Computed values

Co₃NiSi₈ in Pm3̄m by r2SCAN → calculated VBM–CBM gap 0.00 eV
Yb(H2PO2)3 in C2/m by r2SCAN+rVV10 → calculated monolayer bandgap E_g 0.73 eV, calculated smallest vertical gap between same-spin bands of the free-standing layer 0.73 eV, calculated E_g (monolayer, with SOC) 0.52 eV
AgAuF₅ in P1̄, (011̄) facet, F termination above F and AgAuF, from the bulk band edges by r2SCAN → valence band maximum below the vacuum level 8.10 eV
HfSiO4 in I41/amd, Al on Si's site next to Y on Hf's site by r2SCAN → E(-/2-) - E_VBM 0.53 eV
Ni₃B in Pnma, (100) facet, Ni termination above B by r2SCAN → tensile surface stress τ averaged over in-plane directions 2.7 N/m
pseudowollastonite-type SrSiO₃, (111̄) facet, half a layer of O termination above SiO, half a layer of O and Sr by r2SCAN → E − E_VBM of occupied surface states 0.87 eV, energy of the lowest unoccupied surface state below the CBM 0.27 eV, tensile surface stress τ averaged over in-plane directions -0.1 N/m
SmPt2Si2 in P4/nmm, (100) surface, ending in SmPt2Si2 over SmPt2Si2 by r2SCAN → E_vac − E_F 4.24 eV
orthorhombic VIr, (110) facet, V termination above Ir by r2SCAN → E_surf 2.56 J/m^2
TaFeRu₂ in Fm3̄m, (111) facet, Fe termination above Ru and, on the other side, Ru termination above Ta by r2SCAN → average surface energy of the two slab faces 3.07 J/m^2, mean tensile surface stress averaged over in-plane directions 2.1 N/m
α-Al₂O₃, Cuᵢ defect by HSE06 → E(3+/2+) - E_VBM 0.71 eV, E_CBM - E(3+/2+) 7.39 eV, E(2+/+) - E_VBM 2.76 eV, E_CBM - E(2+/+) 5.34 eV
MgZn₃Se₄ in I4̄2m, V_Zn defect, crystallographic site 4d, (x, y, z) = (0, 0.5, 0.25) by r2SCAN with HSE06 band edges (remark: further charges may be stable) → E(-/2-) - E_VBM 1.31 eV, E_CBM - E(-/2-) 1.36 eV
Ca₁₂Zn₅In in Immm, (011) facet, half a layer of In termination above Ca by r2SCAN → E_vac − E_F 3.04 eV
MgO, (N_O + Hᵢ) complex by r2SCAN → metastable E(-/2-) - E_VBM 4.18 eV
Co₂Sn₃Te₃ in R3̄, (011̄2) facet, 2 Sn termination above 2 Te by r2SCAN → E_vac − E_F 4.57 eV
chalcopyrite AgGaSe₂ in I4̄2d, Agᵢ defect by r2SCAN+rVV10 with HSE06 band edges → E(+/0) - E_VBM 1.42 eV, E_CBM - E(+/0) 0.01 eV
PbAs₂O₆ in P3̄1m, V_O defect, in the growth regime where the defect forms most readily by r2SCAN with HSE06 band edges (remark: further charges may be stable) → E_f(q = +2, E_F = E_VBM) -1.64 eV, E_f(q = +1, E_F = E_VBM) 0.57 eV, E_f(q = 0, E_F = E_VBM) 2.40 eV, E_f(q = -1, E_F = E_VBM) 4.90 eV, E_f(q = -2, E_F = E_VBM) 7.36 eV